formula; symmetry; system; method; remark; result
Ti2Al3Ru3; R-3m; -; PET-OMat-S (machine-learned potential); -; heat of formation -0.41 eV per atom
Sc2ZnS; Cmcm; -; PET-OMat-S (machine-learned potential); without LO-TO splitting; highest-frequency Γ mode without LO–TO splitting 351 cm⁻¹
Ga1 La1 Zn1; C2/m; -; rev-vdW-DF2; doubtful: it includes the strain energy of another functional's geometry; heat of formation -0.56 eV per atom
Al1 Fe2 Hf1; Fm-3m; under uniaxial strain of -2% in the [110] direction; HISS; -; "DOS within ~0.2 eV of E_F 0.359 states/eV per atom; spin polarization ratio near the Fermi energy -98.53 %; maximum local spin moment 0.669 μ_B"
InCrFCl2; P4/mmm; spins parallel; DFT (LDA); -; mean atomic volume 19.0 Å^3/atom
Co4 Ga3 Mn1; Pmmm; +0.8% isotropic strain within the (100) plane; DFT (r2SCAN); doubtful; net magnetic moment μ 0.63 μ_B/atom
Au1 K3 Sn4; Pmmn; at p = 3 GPa; DFT (r2SCAN); -; calculated band gap 0.44 eV
Bi2 Ni1 Ru1 Ti2; I-42d; -; SevenNet-0 (machine-learned potential); without LO-TO splitting; highest-frequency Γ mode without LO–TO splitting 205 cm⁻¹